According to GGA-PBEsol, an antimony cluster of 3 atoms on Ru(0001) precovered with a complete H layer in fcc threefold hollows (most stable configuration found, no reaction with the surface) (remark: the same calculation in r2SCAN+rVV10 missed its lab check; includes the adatoms' reaction with the surface's H) has an energy gain per atom on clustering of isolated adatoms (positive if clustering is favourable) of -0.04 eV and a detachment energy of one atom to an isolated adatom of -0.11 eV. At the harmonic transition-state theory on optB88-vdW//rev-vdW-DF2 level, the reaction Rh(C2H4)2(acac)* → Rh(CH3C(O)CHC(CH2)O)(C2H4)2* + H* on Rh(111) precovered with 15.9 Si per nm² (1.57 nm² cell, acac: acetylacetonate) (remark: the same calculation in rev-vdW-DF2 missed its lab check on clean surfaces' barriers) shows a log10 of the forward rate constant in s⁻¹ at 200 °C of -5.2, a log10 of the forward rate constant in s⁻¹ at 300 °C of -2.2, a log10 of the forward rate constant in s⁻¹ at 400 °C of 0.0, a log10 of the reverse rate coefficient in s⁻¹ per surface site at 300 °C, for unit coverages of the reacting species of -7.1 and a log10 of the reactive sticking coefficient at 300 °C of -10.4. At the HSE06 hybrid DFT level, wurtzite ZnO doped with Sc (12.5% of cation sites), charge-compensated by cation vacancies (6.25% of cation sites) (zero stress, one Zn39Sc6O48 special quasirandom structure (SQS)) (remark: the same calculation in r2SCAN+rVV10 missed its lab check) shows an ε∞ (E ⊥ c) of 3.59 and an optical dielectric constant along the c-axis of 3.64. At the binary-encounter-Bethe (BEB) theory on G0W0 levels//ωB97X-D3(BJ) level, gaseous Cr(CO)4(OH2) (name: aquatetracarbonylchromium) (remark: not checked against measurements) shows a maximum total EI cross section of 19.9 Å² and an electron kinetic energy at the ionisation cross-section peak (E_peak) of 92 eV.